{"compound": "HfTiMoPd", "space_group": "P4mm", "method": "PBEsol", "calculated bandgap energy [eV]": 0.00}